First-principles data

| Crystal | Space group | System | Method | Remark | Electron work function [eV] |
|---|---|---|---|---|---|
| Ca2MnBiO6 | C2/m | (0 1 0) facet, 11.1 Å thick film | LDA | not the ground state; doubtful | 5.1 |